Calculated properties

## Ta5N6 in P63/mcm, Ge migration by the interstitial mechanism
optB86b-vdW on r2SCAN geometries results
remark: not checked against measurements; a lower path may be missing; may be a little too low, as the path may rely on the cell's periodic images
migration energy in the (001) plane: 3.36 eV
upper-bound activation energy for migration in three dimensions: 6.96 eV
highest saddle-point energy along the Ge diffusion path relative to bulk Ge: 7.68 eV

## tetragonal Ru₂Al₃ intermetallic in I4/mmm, no. 139, molybdenum-on-ruthenium substitution
PBEsol on r2SCAN geometries results
remark: not checked against measurements
defect formation energy of dissolved Mo, chemical potentials fixed by bulk Mo and bulk Ru: 1.90 eV

## the reaction CH3CH2I* → CH3CHI* + H* on Ru(0001) precovered with 1.3 PhEt per nm², 1.59 nm² cell, PhEt: ethylbenzene
optB88-vdW//rev-vdW-DF2 results
remark: the same calculation in rev-vdW-DF2 missed its lab check on clean surfaces' barriers; any barrier to entering the layer is left out; further bonds break past the saddle; the top lies below the separated reactants or products
transition-state energy relative to the gas-phase reactant: -0.25 eV

## bare molybdenum (110) substrate, band of the C-H stretch of CH3 bonded to Mo and Si (the 3rd highest in wavenumber of 3 such; one mode per cell) at the reacting site before the step F* + SiMe3* → SiMe3F (earlier: SiMe3F dissociates at its bond to F), cell covering 1.1 square nanometres
r2SCAN+rVV10 results
remark: not checked against measurements
infrared intensity per cell for polarization perpendicular to the surface: 0.5 km/mol

## β-Si₃N₄, magnesium–carbon defect pair (Mg_Si–C_N), charge 0, spin 1/2, on the N site with 3 Si at a mean 1.73 Å, about C1 symmetry, nucleus: C with 1 N at 1.53 Å, 2 Si at 1.91 Å and 1 Mg at 2.27 Å, part of the defect and with the most spin
HSE06 results
isotropic ¹³C hyperfine coupling constant: 91.7 MHz
b(¹³C) (where A∥ = a + 2b): 67.6 MHz
Voronoi spin population of the atom: 0.678 electrons
local s-channel spin population (PAW-sphere projection): 0.026 electrons
l = 1 component of the spin population in the atom's PAW sphere: 0.370 electrons

## Si on Hf's site near the interface of Hf0.5Zr0.5O2/SiO2 on Si(001), 0.9 Å into the amorphous Hf0.5Zr0.5O2 from interface 2, the first interface of SiO2 with Hf0.5Zr0.5O2, at a site bonded to 6 O
HSE06 results
remark: one site in one model; this method missed its lab check
isotropic 91Zr hyperfine parameter at the most spin-polarized atom in charge state -1: -82.5 MHz

## zinc-blende GaP in F-43m, no. 216, vacancy–magnesium defect pair (V_P–Mg_Ga), charge +1, spin 1/2, about C3v symmetry, nucleus: Ga with 4 P at 2.36 to 2.39 Å, 3.66 Å from the atom with the most spin, mean of 6 alike
PBEsol on HSE06 geometries results
remark: this charge is never the stable one
Voronoi spin population of the atom: 0.007 electrons

## CuAu-I ordered In₀.₅Ga₀.₅As in P-4m2, no. 115, iron-on-gallium substitution, overall spin moment 5 μB when the defect charge is 0, 4 μB when it is -1
HSE06 results
remark: such values missed their lab check
Franck–Condon relaxation energy in charge state 0 after a vertical transition from charge state -1: 0.09 eV
Huang-Rhys parameter for charge state 0, from the relaxed geometry of charge state -1: 4.7
ħω_eff, charge state q = 0, along the 0/-1 configuration coordinate: 18 meV
Franck–Condon relaxation energy in charge state -1 after a vertical transition from charge state 0: 0.09 eV
Huang-Rhys parameter for charge state -1, from the relaxed geometry of charge state 0: 4.7
ħω_eff, charge state q = -1, along the 0/-1 configuration coordinate: 19 meV

## splitting of surface-bound AlH(CH₃)₂ into surface-bound Al(CH₃)₂ and H on the Al/Co-terminated (110) face of CoAl already carrying 3.3 CH₂CHCH₂ adsorbates per square nanometer, 0.91 nm² of surface per periodic cell
optB88-vdW//rev-vdW-DF2 results
remark: the same calculation in rev-vdW-DF2 missed its lab check on clean surfaces' barriers
activation energy from the adsorbed reactant: 0.19 eV
transition-state energy relative to the separately adsorbed products: 0.43 eV
transition-state energy relative to the gas-phase reactant: -2.14 eV
transition-state destabilization relative to the clean surface, both energies referenced to the gas (positive = less stable): 0.30 eV

## gaseous Ru(C6H6)(C4H6), name: (benzene)(butadiene)ruthenium
binary-encounter-Bethe (BEB) theory on G0W0 levels//ωB97X-D3(BJ) results
remark: not checked against measurements
8 eV total electron ionisation (EI) cross-section: 0.449 Å²
10 eV total electron ionisation (EI) cross-section: 2.15 Å²
12 eV total electron ionisation (EI) cross-section: 4.26 Å²
15 eV total electron ionisation (EI) cross-section: 8.27 Å²
20 eV total electron ionisation (EI) cross-section: 15.3 Å²
30 eV total electron ionisation (EI) cross-section: 25.0 Å²

## reaction AlCpI* → Al(Cp)* + I* on Al/Cu-terminated θ-CuAl2(101)
r2SCAN+rVV10//rev-vdW-DF2 results
remark: the same calculation in rev-vdW-DF2 missed its lab check
activation energy from the adsorbed reactant: 0.22 eV

## ordered Hf₀.₅Zr₀.₅O₂ in Pc, no. 7, vacancy–magnesium defect pair (V_O–Mg_Hf), O site, CN = 2 Hf + 1 Zr, ⟨d⟩ = 2.11 Å, M = 0 μB (q = 0) and 1 μB (q = -1)
HSE06 + one-dimensional multiphonon theory results
remark: from an extrapolated curve; near or past the s-wave limit, so it only shows fast capture; such values missed their lab check badly, and real capture can be far faster
electron capture cross-section σn at room temperature via direct multiphonon emission, defect charge q = 0 before capture: 3.1e-14 cm²
electron capture cross-section σn at 150 K via direct multiphonon emission, defect charge q = 0 before capture: 4.7e-14 cm²
electron capture cross-section σn at 450 K via direct multiphonon emission, defect charge q = 0 before capture: 2.4e-14 cm²
electron capture coefficient Cn at room temperature by direct multiphonon capture, initial charge state 0: 2.7e-07 cm³/s
thermal activation energy of σn near 300 K, electron capture at q = 0: -0.02 eV

## 2H-MoS₂, gold-on-molybdenum substitution
HSE06 results
0–0 transition energy for hole capture starting from charge state -1: 0.70 eV
reorganization energy for hole capture by the q = -1 defect: 0.09 eV
mean phonon energy ħω for hole capture at q = -1: 27 meV
Huang–Rhys factor S (lower bound, hole capture, q = -1): 3.3
classical activation barrier to radiationless hole capture at a centre of charge -1: 1.06 eV
free-to-bound emission peak (radiative hole capture, initial q = -1): 0.61 eV

## (010) slab in vacuum with 12 cation layers cleaved from bulk θ-Al₂O₃ (space group C2/m), indices defined for lattice constants 11.8, 2.9, 5.6 Å, nothing adsorbed
r2SCAN+rVV10 results
remark: this method missed its lab check
relative change in interlayer spacing from the bulk value for cation layers 1 and 2 (layer 1 at the surface, mean of the two faces): 13.9 %
relative change in interlayer spacing from the bulk value for cation layers 2 and 3 (layer 1 at the surface, mean of the two faces): -3.4 %
relative change in interlayer spacing from the bulk value for cation layers 3 and 4 (layer 1 at the surface, mean of the two faces): 1.7 %
relative change in interlayer spacing from the bulk value for cation layers 4 and 5 (layer 1 at the surface, mean of the two faces): -0.8 %
relative change in interlayer spacing from the bulk value for cation layers 5 and 6 (layer 1 at the surface, mean of the two faces): 0.4 %
relative change in interlayer spacing from the bulk value for cation layers 6 and 7 (layer 1 at the surface, mean of the two faces): -0.3 %

## the third intermediate in the aqueous cleavage of the Si-N bond of Si(NH2)2-NH in the ring Si(NH2)2NH(SiH2NH) (a cluster model of silicon nitride) by water (helped by H3PO4), 3 further explicit waters, etchant at 1 mol/L, associative path; at this point: adduct
ωB97M-V/SMD//B3LYP-D4 results
Wiberg bond order between the central Si and the leaving N: 0.59
IAO partial charge of the leaving nitrogen atom: -1.16 e

## H-terminated Si₀.₅Ge₀.₅(100)-(2×1) with one H per dimer atom, etch step H(g) → H (on the site's neighbour Si), with the surface's Si-Si parted (the first reaction of H• near the Ge-Si back bond of (*Ge)(*Si)(*SiH)GeH), near the site: one Si that starts bonded to Si at 2.34, Si at 2.36, Si at 2.39 and Ge at 2.40 Å, 1.22 nm² cell
RPBE//r2SCAN+rVV10 results
remark: not checked against measurements; one random arrangement of the alloy
ΔE_rxn from isolated reactants to product: -0.86 eV

## monoclinic ZrO₂ in P2₁/c, no. 14, nitrogen in an interstitial position, net spin moment: 1 μB for charge +4, 0 μB for charge +3, metastable defect configuration for charge +4
DD-r2SCAN results
remark: one charge is never the lowest (negative U); the host itself traps this carrier about as well
transition level (4+/3+) above Ev: 0.41 eV
transition level (4+/3+) below Ec: 5.60 eV

## Si(110), with one H on each top Si atom, ordered monolayer of the alkene C10H20 (Si-H* + R-CH=CH2 → Si-CH2CH2R*, R = octyl)
r2SCAN+rVV10 on rev-vdW-DF2 geometries results
remark: this kind of calculation missed its lab check
energetically most favourable coverage on a per-molecule basis, of 3.19 and 4.79: 3.19 molecules/nm²

## NiSi2 in Fm-3m, dissolved Mo, rich limits set by the pure elements or spontaneous vacancies, ignoring other compounds
r2SCAN results
remark: not checked against measurements; this route is in doubt
equilibrium activation energy for diffusion by the interstitial mechanism, relative to its most stable site (Ni-rich limit): 5.46 eV
equilibrium activation energy for diffusion by the interstitial mechanism, relative to its most stable site (Si-rich limit): 5.46 eV

## bare iridium (111) substrate, band of the C-C stretch of CH bonded to two C and Ru (the higher in wavenumber of 2 such; 2 modes per cell) at the reacting site after the step RuCp2 → Ru(C5H5)* + C5H5*, cell covering 1.0 square nanometres
PBEsol results
remark: the product may have lower forms
average length of the stretching bonds: 1.429 Å

## (111) surface of aluminum, initially bare, with 1.2 chlorine atoms added per square nanometer, recoil ejection of Cl from the surface, outermost Cl atom with 1 Cl-Al bond to the surface, recoil along the outward surface normal, 0.83 nm² cell, 0 K
PBEsol on r2SCAN geometries results
remark: the same calculation in r2SCAN missed its lab check on differences between elements' cohesive energies
ΔE for removal of neutral Cl to infinity (all atoms frozen): 3.74 eV

## gaseous SnCl3(OAc), name: (acetato)trichlorotin
G0W0@ωB97X-D3(BJ)//ωB97X-D3(BJ) results
remark: not checked against measurements
EB of occupied level 14 (numbered from the HOMO, degenerate levels grouped): 17.7 eV
EB of occupied level 15 (numbered from the HOMO, degenerate levels grouped): 19.9 eV
EB of occupied level 16 (numbered from the HOMO, degenerate levels grouped): 25.0 eV
EB of occupied level 17 (numbered from the HOMO, degenerate levels grouped): 25.3 eV
EB of occupied level 18 (numbered from the HOMO, degenerate levels grouped): 25.7 eV
EB of occupied level 19 (numbered from the HOMO, degenerate levels grouped): 31.5 eV

## amorphous ZrF₄ model, reaction Zr(hfac)3* + F* → Zr vacancy + ZrF(hfac)3(g) at a top Zr atom (originally bonded to 6 F), simulation cell with a 1.39 nm² cross-section parallel to the surface
rev-vdW-DF2//r2SCAN+rVV10 results
remark: not checked against measurements; a state may be metastable; crowded by its periodic images; one site of one small amorphous model
energy required for desorption of the etch product: 1.61 eV

## tetragonal SrTiO₃ in I4/mcm, no. 140, cadmium-on-titanium substitution, overall spin moment 1 μB when the defect charge is -1, 0 μB when it is -2
HISS results
remark: one charge is never the lowest (negative U); depends on the cell's size; the host itself traps this carrier about as well; may include a distortion of the host itself; this method missed its lab check
double acceptor level (1-/2-) above Ev: 0.80 eV
double acceptor level (1-/2-) below Ec: 3.26 eV

## bare (010) face of beta-Ga₂O₃, C atom (in C3H9Si; bonded to 3 H and Si; one of 3 alike) of reacted SiHMe3 (split into C3H9Si (on O) and H (on Ga)), surface coverage 0.73 nm⁻²
r2SCAN+rVV10 results
remark: the surface is metastable, as it has a lower form; other products may be lower
minimum bond distance r_min(C–H): 1.09 Å
longest C-H bond distance: 1.10 Å
interatomic distance between bonded C and Si atoms: 1.86 Å
Δz above the uppermost heavy atom of the adsorbate-free surface: 3.1 Å

## amorphous Ga-Zn-O with Ga:Zn = 5:1, O atom (bonded to 2 Ga and 1 Zn at 1.81 to 1.90 Å), defect-free quenched configuration #6
r2SCAN results
remark: such values missed their lab check; a learned potential made the glass
¹⁷O quadrupole coupling C_Q (eQV_zz/h): 5.99 MHz
electric-field-gradient (EFG) asymmetry η: 0.60

## fluorinated (-111) facet of m-HfO₂ carrying 18.3 F per nm², one impact of a neutral 50 eV Ne atom, normal incidence, impact parameter 1.14 Å to F (1.0 Å above the top) and 1.30 Å to Hf (0.5 Å below the top), slab at 0 K, at the instant of peak force on the projectile
PBEsol on r2SCAN geometries results
remark: not checked against measurements; one trajectory, not a mean
system potential energy measured from that of the unperturbed target and the free projectile: 21.95 eV

## rs-ZnO with 25 cation% Na and 25 cation% Y, cell and ions relaxed to zero stress, single Zn₂₄Na₁₂Y₁₂O₄₈ SQS cell
r2SCAN+rVV10 results
volume per cation: 23.17 Å3

## orthorhombic (Pca2_1) Hf₀.₅Zr₀.₅O₂(111) ferroelectric capacitor with Ru(0001) electrodes at zero bias, 6-cation-plane ordered-alloy film, hcp Ru electrodes strained to the film's in-plane lattice, abrupt monodomain model, P referenced to cubic fluorite, top electrode's interfacial plane replaced by Nb, polarization directed away from the top interface
r2SCAN+rVV10 results
remark: not checked against measurements
out-of-plane E-field in the film (negative if depolarizing): 7.1 MV/cm

## amorphous Ga-Zn-O with Ga:Zn = 1:5, Ga atom (bonded to 4 O; 3.83 Å from the defect) at an O vacancy with one H 2.8 Å away (charge -1; as H on metal; the missing O was bonded to 1 Ga and 2 Zn; the metals nearest to the vacant site are Zn at 1.5 Å, Ga at 1.6 Å, Zn at 1.9 Å, Zn at 3.2 Å and Zn at 3.5 Å)
r2SCAN results
remark: such values missed their lab check; a learned potential made the glass; metals trap two of the electrons, and in HSE06 such forms are almost never as stable as charge +1
nuclear quadrupole coupling constant C_Q of ⁷¹Ga: 16.2 MHz
electric-field-gradient (EFG) asymmetry η: 0.27

## the gas-phase ion-pair formation e⁻ + Mo(NtBu)Cl → MoCl⁻ + NtBu⁺ (rearranged) + e⁻
CCSD(T)//ωB97X-D3(BJ) results
remark: not checked against measurements; some of this molecule's thresholds have a large triples correction; a ground state's spin is unsure
thermodynamic threshold (T = 0 K): 9.90 eV

## substrate-free 1L-TiS₃ with one adsorbed Ti atom
rev-vdW-DF2 results
remark: depends on the cell's size; a carrier spreads over the cell; the same atoms are lower as another defect; such values missed their lab check
donor level (1+/0) above Ev: -0.01 eV
donor level (1+/0) below Ec: 0.31 eV
Fermi-level position of the +1/0 charge-state transition, with the vacuum level as zero: -5.59 eV